{"compound": "ScHfIrRh", "space_group": "F-43m", "system": "Hf_Rh^{0}, 32-site supercell", "method": "HSE", "density of states within about 0.4 eV of the Fermi level [states/eV per atom]": 0.591}
{"compound": "TiMo3C2N2", "space_group": "P3m1", "system": "V_N^{0} (next to 6 Mo), 32-site supercell", "method": "r²SCAN", "density of states within about 0.4 eV of the Fermi level [states/eV per atom]": 0.397, "spin polarisation near the Fermi level [%]": -3.77, "net spin moment of the cell [μB]": 3.774, "largest spin moment on one atom [μB]": 0.501}
{"compound": "TaS2", "space_group": "R-3m", "system": "Nb_Ta, on 1 of 8 sublattice sites", "method": "HSE06+D3(BJ)", "density of states within about 0.4 eV of the Fermi level [states/eV per atom]": 0.353}
{"compound": "Sr3TaGa2O9", "space_group": "P-3m1", "system": "Si substituting for Ga, 1 in 4", "method": "GGA-PBEsol", "density of states within about 0.4 eV of the Fermi level [states/eV per atom]": 0.319}
{"compound": "Au3Cu13", "space_group": "Amm2", "system": "V_Au^{0} (next to 1 Au and 11 Cu), 32-site supercell", "method": "HSE03", "density of states within about 0.4 eV of the Fermi level [states/eV per atom]": 0.246}
{"compound": "Ga7AlN5P3", "space_group": "P3m1", "system": "As_N (site 5 of 5), on 1 of 15 sublattice sites", "method": "r²SCAN+D3(BJ)", "density of states within about 0.4 eV of the Fermi level [states/eV per atom]": 0.037}
{"compound": "Mg2CoAl3", "space_group": "P6_3/mmc", "system": "Mg_Co^{0}, 36-site supercell", "method": "WC", "density of states within about 0.4 eV of the Fermi level [states/eV per atom]": 0.421}
{"compound": "famatinite Cu3SbS4", "space_group": "I-42m", "system": "Sn_Cu (site 2 of 2), on 1 of 12 sublattice sites", "method": "HSE", "density of states within about 0.4 eV of the Fermi level [states/eV per atom]": 0.247}
{"compound": "A15 Mo3Ir", "system": "Pd_Ir, on 1 of 8 sublattice sites", "method": "SG4", "density of states within about 0.4 eV of the Fermi level [states/eV per atom]": 1.064}
{"compound": "ordered In0.4Ga0.6Sb", "space_group": "F222", "system": "As_Sb (next to 4 Ga and 2 Sb), on 1 of 15 sublattice sites", "method": "AM05", "density of states within about 0.4 eV of the Fermi level [states/eV per atom]": 0.411}
{"compound": "CoCu3Al5", "space_group": "C2", "system": "Cd_Al (next to 4 Cu), on 1 of 20 sublattice sites", "method": "r²SCAN", "density of states within about 0.4 eV of the Fermi level [states/eV per atom]": 0.393, "spin polarisation near the Fermi level [%]": -18.20, "net spin moment of the cell [μB]": 6.154, "largest spin moment on one atom [μB]": 1.751}
{"compound": "ordered V3As0.25P0.75", "space_group": "Fm-3", "method": "mBEEF", "density of states within about 0.4 eV of the Fermi level [states/eV per atom]": 0.722}